First-principles data

corundum vanadium(III) oxide in R-3c by HSE06 -> calculated band-gap energy 0.00 eV [lab value: V2O3 (phase not stated): band gap 0.6 eV (approximate, insulating phase below about 150 K)]
zinc-blende gallium(III) phosphide by PBE+D3(BJ) -> calculated band-gap energy 1.63 eV [lab value: band gap 2.3 eV (p-type)]